DFT results

According to ωB97M-V/SMD//B3LYP-D4, the first transition state in the aqueous cleavage of the Ge-Ge bond of Ge(GeH3)(OH)F-GeH3 (a cluster model of germanium) by HF (3 further explicit waters, etchant at 1 mol/L, associative path; at this point: Ge-F forms and H transfer) has a Wiberg bond index of the Ge–Ge bond to the leaving group of 0.93, an intrinsic atomic orbital (IAO) charge on the Ge center of 0.97 e, an IAO-derived partial atomic charge on the Ge being displaced of 0.28 e and a Wiberg index of the developing Ge···F bond of 0.14.
At the ωB97M-V/SMD//B3LYP-D4 level, the first transition state in the aqueous cleavage of the Ge-Ge bond of Ge(OH)3-GeH3 (a cluster model of germanium) by HF with H3O⁺ (3 further explicit waters, etchant at 1 mol/L, its parts already together, associative path; at this point: Ge-F forms and 2 H transfers) shows a Wiberg bond index of the Ge–Ge bond to the leaving group of 0.91, an intrinsic atomic orbital (IAO) charge on the Ge center of 1.33 e, an IAO-derived partial atomic charge on the Ge being displaced of 0.32 e and a Wiberg index of the developing Ge···F bond of 0.19.
At the ωB97M-V/SMD//B3LYP-D4 level, the second intermediate in the aqueous oxidation of the Ge-Ge bond of GeH2(OH)-GeH3 (a cluster model of germanium) by H2SO5 (3 further explicit waters, etchant at 1 mol/L, its parts already together, multistep oxidation; at this point: adduct) shows a Wiberg bond index of the Ge–Ge bond to the leaving group of 0.97, an intrinsic atomic orbital (IAO) charge on the Ge center of 0.66 e and an IAO-derived partial atomic charge on the Ge being displaced of 0.28 e.